compound & space group & theory & result \\
\hline
HfB$_{12}$ (hafnium dodecaboride) & Fm$\bar{3}$m, cubic & DFT-r2SCAN & E$_{f}$ -0.2 eV per atom \\
Fe$_{2}$Cr$_{2}$O$_{9}$ & C2/m, monoclinic & r2SCAN+U+rVV10 & modulus of rigidity 13 GPa; Young's modulus 35 GPa \\